First-principles data

At the DFT-PBE level, a neutral O-site vacancy (site 4 of 4) in NbTaY$_2$O$_8$ (space group #5) (24-atom cell, from the pure elements) shows a formation energy of 6.1 eV.